Calculated properties

rhombohedral Nb3CrC3 (No. 160), (0001) biaxial strain, ε = -0.75% by PET-MAD-S 1.6 (machine-learned potential) → strain energy 1.807 meV/atom, mean in-plane stress σ_∥ (positive = tensile) -3.284 GPa
orthorhombic ZrCrSb (No. 62), -0.8% strain applied along the [010] axis by SevenNet-l3i5 (machine-learned potential) → strain energy 0.167 meV/atom, longitudinal stress in uniaxial tension (+) or compression (−) -0.332 GPa
trigonal Ni2Au3CuSn6 (No. 162), (0001) biaxial strain, ε = +0.5% by DFT (r2SCAN) → strain energy 0.396 meV/atom, mean in-plane stress σ_∥ (positive = tensile) 0.809 GPa
rhombohedral Sc2InN (No. 166), +2% strain applied along the [0001] axis by SevenNet-0 (machine-learned potential) → strain energy 2.874 meV/atom, longitudinal stress in uniaxial tension (+) or compression (−) 2.639 GPa
Ca3Ga4Si2 (C2/m), +2% uniaxial strain along [100], other dimensions held by PET-MAD-S 1.6 (machine-learned potential) → strain energy 2.318 meV/atom, longitudinal stress in uniaxial tension (+) or compression (−) 1.648 GPa
hexagonal NiRu7 (No. 187), (10-10) biaxial strain, ε = -0.5% by GFN1-xTB (tight binding) → strain energy 0.547 meV/atom, mean in-plane stress σ_∥ (positive = tensile) -1.856 GPa
rhombohedral Ti3PtS8 (No. 166), (0001) biaxial strain, ε = +4.5% by PET-OMat-S+D3(BJ) (machine-learned potential) → strain energy 28.32 meV/atom, mean in-plane stress σ_∥ (positive = tensile) 5.191 GPa
cubic Ba2AlNbO6 (No. 225), (111) biaxial strain, ε = -1% by SevenNet-l3i5+D3(BJ) (machine-learned potential) → strain energy 3.010 meV/atom, mean in-plane stress σ_∥ (positive = tensile) -3.807 GPa
monoclinic ordered Ga0.4Sc0.6N (No. 12), (010) biaxial strain, ε = +1% by PET-OMat-S (machine-learned potential) → strain energy 2.481 meV/atom, mean in-plane stress σ_∥ (positive = tensile) 3.543 GPa
Ga4TeS3 (Pm), +3.38% shear strain between [100] and [010] by SevenNet-0+D3(BJ) (machine-learned potential) → strain energy 1.676 meV/atom, shear stress 0.673 GPa
ZnSnCl6 (R-3), +3% biaxial strain in the (0001) plane, other dimensions held by PET-OMat-S (machine-learned potential) → strain energy 5.846 meV/atom, mean in-plane stress σ_∥ (positive = tensile) 1.173 GPa
rhombohedral GeSb2Te4 (No. 166), +4.5% (0001) biaxial strain, out-of-plane dimension fixed by PET-OMat-S (machine-learned potential) → strain energy 31.37 meV/atom, mean in-plane stress σ_∥ (positive = tensile) 2.999 GPa